First-principles data

HfZrW2Ag2 (Imma) | r2SCAN+SOC | mean density of states in a window of roughly ±0.4 eV centred on EF 0.481 states/eV per atom
hexagonal Fe3As(10-10) surface (P63/mmc, no. 194), 13.0 Å slab | HSE03 | theoretical energy band gap 0.00 eV